DFT results

At the r2SCAN meta-GGA level, a (102)-oriented tetragonal Ga2 Mg1 P4 Si1 surface in I-42m shows a surface energy σ of 0.9 J m-2. According to r2SCAN meta-GGA, orthorhombic Ag1 Cs1 K1 O4 P1 in Pnma has a bulk modulus of 39 GPa. According to r2SCAN meta-GGA, tetragonal Sc<sub>5</sub>Ta<sub>2</sub>N<sub>5</sub> (scandium tantalum nitride) in I4/mmm has a density of 7.11 g cm⁻³, a decomposition energy ΔE<sub>d</sub> (compound minus competing phases) of 90 meV/atom, an E<sub>coh</sub> per atom of 6.73 eV/atom and a DOS at E<sub>F</sub> of 0.37 per eV per atom. At the r²SCAN+rVV10 level, a (221)-oriented orthorhombic Cl2 Cs2 Pd1 Rb2 Te2 surface in Cmmm shows a surface energy σ of 0.3 J m-2. According to r2SCAN meta-GGA, a (100) slab of tetragonal Pb<sub>15</sub>PtS<sub>32</sub> (lead platinum sulfide) in I4 has a surface energy σ of 0.4 J m-2. At the r2SCAN meta-GGA level, orthorhombic Al1 P1 S1 Zn1 in Pca2<sub>1</sub> shows a shear modulus G of 42 GPa and a Young modulus of 108 GPa. According to r²SCAN+rVV10, the (100) surface of CuMg2ScTe4 in I-4 has a surface energy σ of 0.8 J m-2. At the r2SCAN meta-GGA level, tetragonal Ta<sub>14</sub>AuS<sub>2</sub> (tantalum gold sulfide) in I4/mmm shows a magnetic moment of 0.0 μB per atom. According to r²SCAN+rVV10, tetragonal Cs-Hg compound CsHg<sub>4</sub> in I4/mmm has a shear modulus G of 5 GPa and a Young modulus of 15 GPa. According to r2SCAN meta-GGA, cubic Sn<sub>13</sub>Ge<sub>4</sub> (tin germanide) in Fd-3m has a mean atomic volume of 37 A^3/atom. At the r²SCAN+rVV10 level, trigonal BaMg<sub>2</sub>Sb<sub>2</sub> (barium magnesium antimonide) in P-3m1 shows a hydrogenic donor ionization energy E<sub>D</sub> of 38.4 meV, an effective Bohr radius of a hydrogenic donor of 12.4 Å and an ε<sub>static</sub> (point-charge screening) of 14.3. At the r2SCAN meta-GGA level, monoclinic Al7 H1 N7 Na1 O1 in C2/m shows a theoretical energy gap of 4.0 eV. At the r2SCAN meta-GGA level, orthorhombic CdNiHf<sub>2</sub>O<sub>7</sub> (cadmium nickel hafnium oxide) in Cmcm shows a theoretical smallest valence-to-conduction band separation at the same k-point of 1.08 eV and a theoretical energy gap including spin-orbit interaction of 0.95 eV. According to r2SCAN meta-GGA, Pd13Te3 in Fd-3m has a magnetic moment of 0.0 μB per atom. According to r²SCAN+rVV10, monoclinic As1 P3 in P2<sub>1</sub>/m has a magnetic moment of 0.0 μB per atom. At the r2SCAN meta-GGA level, orthorhombic PbAl<sub>2</sub>O<sub>4</sub> (lead aluminum oxide) in Pna2<sub>1</sub> shows a formation energy per atom of -2.7 eV/atom.